Compound & Symmetry & Case & Method & Remark & Result \\
\hline
K$_{3}$NaCu$_{4}$S$_{4}$ & C2/m, #12 & - & PET-MAD-S 1.6+D3(BJ) (machine-learned potential) & - & bulk elastic modulus 47 GPa \\
W$_{2}$SeTe$_{3}$ & Cm, #8 & free-standing 2D crystal, 1 ML & r2SCAN+rVV10 & doubtful & ionisation energy 4.8 eV \\